Simulation summary

Mn3Si (Pmmn), (100) surface, 10.2 Å film by GGA-PBEsol (remark: doubtful) → total magnetic moment per atom 0.29 μ_B/atom
Pb4Mg3Se7 (C2/m, #12), (100)-oriented surface, slab thickness = 8.3 Å by GGA-PBEsol → ionisation energy 5.08 eV
SnGe5 (P3m1, #156), neutral Sn antisite on the Ge site (site 5 of 10), 48-atom supercell by HSE → calculated ε(lowest unoccupied) − ε(highest occupied) 0.124 eV
Li2RaGeSe4 (I-42m), (100) surface, 7.0 Å film by HSE → calculated electronic band gap 3.07 eV